{"formula": "NiCaSi2", "sg": "P63/mmc", "case": "(11-20) surface, 5.8 Å thick layer", "xc": "DFT-PBEsol", "surface energy per unit area [J m⁻²]": 1.28}
{"formula": "Ni2B (dinickel boride)", "sg": "Fm-3m", "case": "(111) surface, 8.3 Å thick layer", "xc": "r²SCAN+rVV10", "surface energy per unit area [J m⁻²]": 2.25}
{"formula": "Mg2YPd4Al", "sg": "R-3m", "case": "(10-10) surface, 5.2 Å film", "xc": "PET-OMAD-S (machine-learned potential)", "surface energy per unit area [J m⁻²]": 1.29}
{"formula": "MnInF3", "sg": "Ama2", "case": "(100) surface, 8.1 Å thick layer", "xc": "BEEF-vdW", "remark": "not the ground state; doubtful: it includes the strain energy of another functional's geometry", "surface energy per unit area [J m⁻²]": 0.20}
{"formula": "Hg2Cd3S4Te", "sg": "Imm2", "case": "(010) surface, 8.5 Å thick layer", "xc": "DFT-PBEsol", "surface energy per unit area [J m⁻²]": 0.29}
{"formula": "Co3Fe3Mn", "sg": "R3m", "case": "(11-20) surface, 4.9 Å thick layer", "xc": "MACE-MPA-0 (machine-learned potential)", "surface energy per unit area [J m⁻²]": 2.47}
{"formula": "InBiSe2", "sg": "R-3m", "case": "(10-10) surface, 8.5 Å film", "xc": "PET-OMat-S (machine-learned potential)", "surface energy per unit area [J m⁻²]": 0.29}
{"formula": "ZnMg4Ca2", "sg": "R-3m", "case": "(0001) surface, 22.2 Å thick layer", "xc": "DFT-r2SCAN", "surface energy per unit area [J m⁻²]": 0.64}
{"formula": "CuSrGe", "sg": "P-6m2", "case": "(11-20) surface, 12.5 Å thick layer", "xc": "DFT-HSE06", "remark": "doubtful: it includes the strain energy of another functional's geometry", "surface energy per unit area [J m⁻²]": 0.91}
{"formula": "Bi2PdY", "sg": "P4/nmm", "case": "(100) surface, 9.2 Å thick layer", "xc": "PET-OMAD-S (machine-learned potential)", "surface energy per unit area [J m⁻²]": 0.79}
{"formula": "Rb3Li2I5", "sg": "Immm", "case": "(010) surface, 12.2 Å film", "xc": "HISS", "remark": "doubtful: it includes the strain energy of another functional's geometry", "surface energy per unit area [J m⁻²]": 0.09}
{"formula": "Ni5PdCo2", "sg": "R3m", "case": "(11-20) surface, 6.3 Å thick layer", "xc": "DFT-r2SCAN", "surface energy per unit area [J m⁻²]": 2.18}
{"formula": "Ni3Co", "sg": "P-6m2", "case": "(11-20) surface, 6.1 Å thick layer", "xc": "EAM (force field)", "surface energy per unit area [J m⁻²]": 2.09}
{"formula": "Nb3Ti4", "sg": "I4/mmm", "case": "(110) surface, 9.2 Å thick layer", "xc": "r²SCAN+D3(BJ)", "surface energy per unit area [J m⁻²]": 2.45}
{"formula": "SnZrS4", "sg": "P21", "case": "(100) surface, 6.2 Å thick layer", "xc": "PET-OMAD-S (machine-learned potential)", "surface energy per unit area [J m⁻²]": 0.28}
{"formula": "AlTaN2", "sg": "P3m1", "case": "(11-20) surface, 4.7 Å thick layer", "xc": "DFT-HSE06", "remark": "doubtful: it includes the strain energy of another functional's geometry", "surface energy per unit area [J m⁻²]": 1.47}
{"formula": "Ru5TaSi4", "sg": "P4/mmm", "case": "(110) surface, 4.1 Å thick layer", "xc": "DFT-HSE06", "remark": "doubtful: it includes the strain energy of another functional's geometry", "surface energy per unit area [J m⁻²]": 2.28}
{"formula": "LaAgCuGe2", "sg": "I-4m2", "case": "(100) surface, 6.4 Å film", "xc": "SevenNet-0 (machine-learned potential)", "surface energy per unit area [J m⁻²]": 0.93}
{"formula": "AlIn2Zr3", "sg": "P4/mmm", "case": "(110) surface, 8.7 Å thick layer", "xc": "BEEF-vdW", "remark": "doubtful: it includes the strain energy of another functional's geometry", "surface energy per unit area [J m⁻²]": 1.37}
{"formula": "In2Rh", "sg": "Fm-3m", "case": "(111) surface, 14.5 Å thick layer", "xc": "PET-OMAD-S (machine-learned potential)", "surface energy per unit area [J m⁻²]": 0.87}
{"formula": "GaIn2Te2Se", "sg": "I4mm", "case": "(100) surface, 6.3 Å thick layer", "xc": "DFT-PBEsol", "surface energy per unit area [J m⁻²]": 0.38}
{"formula": "YTaIr2Sb2", "sg": "Pmn21", "case": "(010) surface, 9.0 Å film", "xc": "DFT-PBEsol", "surface energy per unit area [J m⁻²]": 1.42}
{"formula": "NiSiP2", "sg": "P3m1", "case": "(11-20) surface, 5.2 Å film", "xc": "DFT-PBEsol", "surface energy per unit area [J m⁻²]": 1.02}
{"formula": "CuGe3As4", "sg": "Pmn21", "case": "(010) surface, 13.3 Å film", "xc": "r²SCAN+D3(BJ)-ATM", "remark": "doubtful: it includes the strain energy of another functional's geometry", "surface energy per unit area [J m⁻²]": 0.64}
{"formula": "Y3CBi", "sg": "P4/mbm", "case": "(100) surface, 10.3 Å thick layer", "xc": "PET-OMAD-S (machine-learned potential)", "remark": "doubtful", "surface energy per unit area [J m⁻²]": 0.91}
{"formula": "ordered Hg0.5Zn0.5Te", "sg": "I-42d", "case": "(110) surface, 11.1 Å thick layer", "xc": "DFT-PBEsol", "surface energy per unit area [J m⁻²]": 0.26}
{"formula": "NiV2Si2", "sg": "C2/m", "case": "(001) surface, 7.6 Å thick layer", "xc": "DFT-r2SCAN", "surface energy per unit area [J m⁻²]": 2.52}
{"formula": "In2Ni2Ca", "sg": "I4/mmm", "case": "(100) surface, 4.3 Å thick layer", "xc": "DFT-r2SCAN", "surface energy per unit area [J m⁻²]": 0.97}
{"formula": "InRuO4", "sg": "P2/c", "case": "(010) surface, 11.4 Å thick layer", "xc": "DFT-PBEsol", "remark": "not the ground state; doubtful", "surface energy per unit area [J m⁻²]": 0.99}
{"formula": "Ga4Co5Cr", "sg": "P4/mmm", "case": "(110) surface, 4.0 Å thick layer", "xc": "DFT-PBEsol", "surface energy per unit area [J m⁻²]": 1.92}
{"formula": "Ag6Pt7", "sg": "R-3m", "case": "(10-11) surface, 4.5 Å thick layer", "xc": "PET-OMat-S (machine-learned potential)", "surface energy per unit area [J m⁻²]": 1.28}
{"formula": "Ca3Al2O6 (tricalcium aluminate)", "sg": "I4/mmm", "case": "(101) surface, 10.8 Å thick layer", "xc": "DFT-PBEsol", "surface energy per unit area [J m⁻²]": 0.99}